polar orthorhombic (Pca21) Hf0.5Zr0.5O2 with Ba on 3.12% of the cation sites and compensating vacancies on 1.56% of the O sites, (001) film at +1% biaxial strain, one quasi-random Zr16Hf15BaO63 cell, uniform polarization reversal with the polar and spacer layers swapping roles by r2SCAN (remark: the same calculation in r2SCAN+rVV10 missed its lab check; real films switch at far lower fields) -> theoretical intrinsic coercivity from the steepest slope of the polarization-reversal path, forward 16.3 MV/cm, intrinsic coercive field from max. dE/dP along the path, backward switching 8.9 MV/cm
polar orthorhombic Hf0.5Zr0.5O2 (S.G. 29, Pca21), 3.12% O site vacancies, uncompensated, (111) film, 0% biaxial strain, Hf16Zr16O62 SQS cell, homogeneous polarization switching via the tetragonal phase by PBEsol (remark: the same calculation in r2SCAN+rVV10 missed its lab check; real films switch at far lower fields) -> theoretical intrinsic coercivity from the steepest slope of the polarization-reversal path, forward 15.2 MV/cm, intrinsic coercive field from max. dE/dP along the path, backward switching 15.1 MV/cm
wz-Al0.75Sc0.25N containing substitutional C and O at anion-site fractions of 4.17% and 4.17%, respectively, cell relaxed to zero stress, single Al36Sc12C2N44O2 SQS, all units switched together via the layered hexagonal phase by r2SCAN (remark: the same calculation in r2SCAN+rVV10 missed its lab check; real films switch at far lower fields) -> theoretical intrinsic coercivity from the steepest slope of the polarization-reversal path, forward 16.3 MV/cm, intrinsic coercive field from max. dE/dP along the path, backward switching 16.6 MV/cm
Hf0.5Zr0.5O2 (Pca2₁), (011) film, -2% biaxial strain, Hf16Zr16O64 SQS cell, homogeneous polarization switching with polar and spacer layers interchanged by LDA (remark: the same calculation in r2SCAN+rVV10 missed its lab check; real films switch at far lower fields) -> theoretical intrinsic coercivity from the steepest slope of the polarization-reversal path, forward 12.4 MV/cm, intrinsic coercive field from max. dE/dP along the path, backward switching 12.4 MV/cm
polar orthorhombic ZrO2 (space group Pca2_1) with 6.25% of the cations replaced by La and 6.25% by Ta, (001) film, -2% biaxial strain, Zr28La2Ta2O64 SQS cell, homogeneous polarization switching via the tetragonal phase by LDA (remark: the same calculation in r2SCAN+rVV10 missed its lab check; real films switch at far lower fields) -> theoretical intrinsic coercivity from the steepest slope of the polarization-reversal path, forward 7.8 MV/cm, intrinsic coercive field from max. dE/dP along the path, backward switching 7.2 MV/cm
Sn-alloyed polar Pca2₁ HfO2 with Sn on 6.25% of cation sites, (111) film, -2% biaxial strain, Hf30Sn2O64 SQS cell, homogeneous polarization switching via the tetragonal phase by r2SCAN (remark: the same calculation in r2SCAN+rVV10 missed its lab check; real films switch at far lower fields) -> theoretical intrinsic coercivity from the steepest slope of the polarization-reversal path, forward 12.0 MV/cm, intrinsic coercive field from max. dE/dP along the path, backward switching 12.0 MV/cm
polar orthorhombic HfO2 (space group Pca2_1) with 6.25% of the cations replaced by La and 6.25% by Nb, (001) film, -2% biaxial strain, Hf28La2Nb2O64 SQS cell, homogeneous polarization switching via the tetragonal phase by r2SCAN+rVV10 (remark: this method missed its lab check; real films switch at far lower fields) -> theoretical intrinsic coercivity from the steepest slope of the polarization-reversal path, forward 13.7 MV/cm, intrinsic coercive field from max. dE/dP along the path, backward switching 14.8 MV/cm
(Mg, Sn)-codoped w-AlN with Mg on 16.7% and Sn on 16.7% of cation sites, cell relaxed to zero stress, single Al32Mg8Sn8N48 SQS, all units switched together via the layered hexagonal phase by r2SCAN (remark: the same calculation in r2SCAN+rVV10 missed its lab check; real films switch at far lower fields) -> theoretical intrinsic coercivity from the steepest slope of the polarization-reversal path, forward 28.3 MV/cm, intrinsic coercive field from max. dE/dP along the path, backward switching 27.2 MV/cm
polar orthorhombic HfO2 (space group Pca2_1) with 6.25% of the cations replaced by Sr and 6.25% by Mo, cell relaxed to zero stress, single Hf28Sr2Mo2O64 SQS, all units switched together via the tetragonal structure by LDA (remark: the same calculation in r2SCAN+rVV10 missed its lab check; real films switch at far lower fields) -> theoretical intrinsic coercivity from the steepest slope of the polarization-reversal path, forward 8.6 MV/cm, intrinsic coercive field from max. dE/dP along the path, backward switching 11.5 MV/cm
polar orthorhombic (Pca21) HfO2 with Gd on 12.5% of the cation sites and compensating vacancies on 3.12% of the O sites, (111) film at 0% biaxial strain, one quasi-random Hf28Gd4O62 cell, uniform polarization reversal with oxygen crossing the cation planes, through Pbcm by r2SCAN+rVV10 (remark: this method missed its lab check; real films switch at far lower fields) -> theoretical intrinsic coercivity from the steepest slope of the polarization-reversal path, forward 22.4 MV/cm, intrinsic coercive field from max. dE/dP along the path, backward switching 30.0 MV/cm
polar orthorhombic (Pca21) ZrO2, (011) film at +2% biaxial strain, uniform polarization reversal through the tetragonal structure by LDA (remark: the same calculation in r2SCAN+rVV10 missed its lab check; real films switch at far lower fields) -> theoretical intrinsic coercivity from the steepest slope of the polarization-reversal path, forward 10.8 MV/cm, intrinsic coercive field from max. dE/dP along the path, backward switching 10.9 MV/cm
polar orthorhombic (Pca21) Hf0.5Zr0.5O2 with Mg on 3.12% of the cation sites and Ta on 6.25% of the cation sites, stress-free, one quasi-random Zr15Hf14Ta2MgO64 cell, uniform polarization reversal with oxygen crossing the cation planes, through Pbcm by PBEsol (remark: the same calculation in r2SCAN+rVV10 missed its lab check; real films switch at far lower fields) -> theoretical intrinsic coercivity from the steepest slope of the polarization-reversal path, forward 15.8 MV/cm, intrinsic coercive field from max. dE/dP along the path, backward switching 16.0 MV/cm
(Mg, Si)-codoped w-AlN with Mg on 8.33% and Si on 8.33% of cation sites, (0001) film, +3% biaxial strain, Al40Mg4Si4N48 SQS cell, homogeneous polarization switching via the h-BN-like structure by r2SCAN (remark: the same calculation in r2SCAN+rVV10 missed its lab check; real films switch at far lower fields) -> theoretical intrinsic coercivity from the steepest slope of the polarization-reversal path, forward 25.2 MV/cm, intrinsic coercive field from max. dE/dP along the path, backward switching 25.2 MV/cm
(Be, Hf)-codoped w-GaN with Be on 8.33% and Hf on 8.33% of cation sites, cell relaxed to zero stress, single Ga40Be4Hf4N48 SQS, all units switched together via the layered hexagonal phase by r2SCAN+rVV10 (remark: this method missed its lab check; real films switch at far lower fields) -> theoretical intrinsic coercivity from the steepest slope of the polarization-reversal path, forward 29.5 MV/cm, intrinsic coercive field from max. dE/dP along the path, backward switching 29.9 MV/cm
(Mg, Hf)-codoped w-AlN with Mg on 16.7% and Hf on 16.7% of cation sites, (0001) film, +1% biaxial strain, Al32Mg8Hf8N48 SQS cell, homogeneous polarization switching via the h-BN-like structure by r2SCAN (remark: the same calculation in r2SCAN+rVV10 missed its lab check; real films switch at far lower fields) -> theoretical intrinsic coercivity from the steepest slope of the polarization-reversal path, forward 20.5 MV/cm, intrinsic coercive field from max. dE/dP along the path, backward switching 19.8 MV/cm
wurtzite AlN with Mg on 12.5% of the cation sites and Zr on 12.5% of the cation sites, with the dopants filling adjacent basal planes in turn, stress-free, Al36Mg6Zr6N48 cell, uniform polarization reversal through the layered hexagonal structure by LDA (remark: the same calculation in r2SCAN+rVV10 missed its lab check; real films switch at far lower fields) -> theoretical intrinsic coercivity from the steepest slope of the polarization-reversal path, forward 22.4 MV/cm, intrinsic coercive field from max. dE/dP along the path, backward switching 21.8 MV/cm